Crystal	Symmetry	Method	Spin polarisation of the current, negative for the minority spin [%]	Lowest plasma frequency of any direction [eV]	Highest plasma frequency of any direction [eV]	Resistivity times mean free path [10⁻¹⁶ Ω m²]	Resistivity times mean free path, along the best axis [10⁻¹⁶ Ω m²]	Resistivity times mean free path, along the worst axis [10⁻¹⁶ Ω m²]
Sc2Rh3In	R-3m	DFT (r2SCAN)	0.00	3.17	5.11	13.2	8.7	17.8
IrYSi	P213	DFT (r2SCAN)	0.00	2.81	2.81	31.9	31.9	31.9